At the r2SCAN+rVV10 level, a Pca2_1 Hf0.5Zr0.5O2(001) ferroelectric capacitor with Ta(001) electrodes under short-circuit boundary conditions (sharp-interface monodomain model, 8 cation planes, ordered alloy supercell, Ta (bcc, Im-3m) strained to the film's in-plane cell, cubic fluorite reference for P) (remark: this method missed its lab check; includes any change in the interface's bonding) shows a change in electron Schottky barrier height on polarization reversal (P away from minus toward the electrode) of 0.31 eV and an effective screening length λ_eff of 0.027 angstrom. At the RPBE//rev-vdW-DF2 level, the reaction CH3C(O)CHC(CH2)O* → CH3CCHC(CH2)O* + O* on Al-terminated NiAl(100) (remark: not checked against measurements) shows a ΔE of reaction with adsorbates at infinite separation of -0.43 eV. At the r2SCAN+rVV10 level, the reaction Si(SiH3)4(g) → Si(SiH3)3* + SiH3* (dissociative adsorption; the two halves go to facing atoms of two dimer rows) at whichever two nearby dimer atoms give the lowest path (bare Si and bare Si) on clean Si(001)-(2×1) surface (A = 2.36 nm² per surface cell) (remark: other bonds change too) shows a zero-point energy correction to the reaction energy from the separated reactants to the product of 0.02 eV. According to DFT (r2SCAN), an O atom (bonded to 1 In and 2 Ga; 2.75 Å from the defect) at an O vacancy (charge 0; the missing O was bonded to 2 Ga and 2 Zn; nearest metals Zn at 1.5 Å, Ga at 1.5 Å, Zn at 2.3 Å, Ga at 2.3 Å and Ga at 3.5 Å) in amorphous multicomponent oxide with In, Ga and Zn cations in a mole ratio of 1:3:2 (remark: such values missed their lab check; a learned potential made the glass) has a ¹⁷O quadrupole coupling C_Q (eQV_zz/h) of 4.88 MHz and an EFG tensor asymmetry of 0.57. At the harmonic transition-state theory on RPBE//rev-vdW-DF2 level, the reaction CHNH* → CNH* + H* on Al/Cu-terminated η2-CuAl(001) (axes b < c < a) shows a log10 of the forward rate constant in s⁻¹ at 200 °C of -5.3, a log10 of the forward rate constant in s⁻¹ at 300 °C of -2.1, a log10 of the forward rate constant in s⁻¹ at 400 °C of 0.2 and a common logarithm of the rate constant of the back reaction in s⁻¹ per site, at 300 °C and unit coverages of 8.7. At the RPBE//rev-vdW-DF2 level, the loss of one H atom from a ligand of adsorbed Ir(acac)2 yielding Ir(CH3C(O)CHC(CH2)O)(acac)* and H* on Ir(100) (acac: acetylacetonate) (remark: the barrier may be far too high, as the path may not begin at the reactant's lowest pose) shows an Ea from the adsorbed reactant of 1.13 eV. At the hybrid DFT (HSE06) level, a Hg-for-Ga substitution (Hg(Ga)) in hexagonal GaN (charge 0, spin 1/2, about Cs symmetry, nucleus: N with 3 Ga at 1.94 to 1.95 Å and 1 Hg at 2.32 Å, with the most spin) shows a smallest-magnitude principal value of the ¹⁴N hyperfine tensor of -4.75 MHz, a ¹⁴N principal hyperfine coupling constant (middle by magnitude) of -4.79 MHz, a largest-magnitude principal component of the nitrogen-14 hyperfine interaction of 80.7 MHz and a core contribution to A_iso(¹⁴N) of -29.2 MHz. At the HSE06 ΔSCF on r2SCAN+rVV10 geometries level, a C atom (in C3H9Si; bonded to 3 H and Si; one of 3 alike) of the adsorbed product of the step SiMe3(NMe2) → SiMe3* + NMe2* on ZrO2(-111) (monoclinic, clean surface) (coverage 0.75 × 10¹⁴ cm⁻²) (remark: not checked against measurements; the product may have lower forms) shows a C 1s binding energy shift vs. C bound to 3 H and Si in gas-phase DMATMS of -0.27 eV. According to hybrid DFT (HSE06), interstitial Li in Al8SbAs7 in F-43m (an ordered alloy) (remark: a lower state may be missing; this method missed its lab check) has a most positive thermodynamically stable charge state of 1 e and a lowest stable charge state of 0.00 e. According to r2SCAN+rVV10 on rev-vdW-DF2 geometries, an ordered monolayer of the phosphonic acid C18H39O3P (R-PO(OH)2 → RPO3H* + ½ H2, R = octadecyl) on bare Nb(110) (5.21 molecules per nm², 2 per cell) (remark: this kind of calculation missed its lab check; such changes were mostly too negative) has a work function difference (coated minus uncoated) of -2.58 eV. At the DFT (r2SCAN) level, an added argon atom in amorphous TiN (ground-state site, average across supercells) (remark: a most stable site has a host atom moved to another place, and a lower one may have been missed; a learned potential made the glass) shows a first-neighbour distance of Ar of 2.56 angstrom and a Nc of Ar of 8.5. At the harmonic transition-state theory on optB88-vdW//rev-vdW-DF2 level, the reaction Ni(Cp)* + O* → Ni(cyclo[CCHCHCHCH])* + OH* on Ni(111) (remark: the same calculation in rev-vdW-DF2 missed its lab check on barriers; an adsorbate's ring lies on the surface, and has nearly left its metal) shows a common logarithm of the rate constant of the back reaction in s⁻¹ per site, at 300 °C and unit coverages of 3.6. At the RPBE//r2SCAN+rVV10 level, the removal of one surface atom as TiF4(g) on fluorinated anatase TiO2(101), with 5.2 terminal F and 5.2 bridging F per nm², after adsorbing 3.4 HF per nm² (surface area of 1.16 nm² per cell) (remark: not checked against measurements; a rebuilt layer, which a real surface needn't reach; an upper bound) shows an energy required for removal at the least strongly held site found, any ligands being taken from the surface of 0.71 eV. According to r2SCAN with a full core hole, an O atom (neighbours Ga at 1.80 Å (which has 4 O), Ga at 2.04 Å (5 O), In at 2.14 Å (6 O)) in amorphous multicomponent oxide with In, Ga and Zn cations in a mole ratio of 1:4:1 (pristine structure from quench run 1, 1 eV line broadening, absolute energy scale set by the measured peak of ZnO) (remark: such values missed their lab check; a learned potential made the glass) has an E_peak (O K-edge XAS, peak 5 of 5) of 545.1 eV. At the DFT (r2SCAN) level, an O atom (bonded to 1 In and 2 Ga; 3.16 Å from the defect) at interstitial H (charge +1; as a hydroxyl; nearest metals Ga at 2.4 Å, Ga at 2.8 Å, Ga at 2.8 Å, Zn at 2.8 Å and Ga at 2.9 Å) in amorphous multicomponent oxide with In, Ga and Zn cations in a mole ratio of 1:2:1 (remark: not checked against measurements; a learned potential made the glass; includes a lasting rearrangement of the glass; without the cell's charged background, about 0.2 eV higher per unit of positive charge; with the core hole its sign may differ) shows an O 1s XPS binding energy shift (initial-state approximation) referenced to the mean of all O sites in the defect-free film of 0.49 eV and an initial-state ΔBE(O 1s) vs. the same atom without the defect of 0.33 eV. At the RPBE//rev-vdW-DF2 level, the reaction Al(hfac)(CH3)2* → Al(CH3)2* + hfac* on Rh(211) (hfac: hexafluoroacetylacetonate) (remark: this method puts whole depositions too far uphill) shows a ΔE of reaction with adsorbates at infinite separation of 0.42 eV.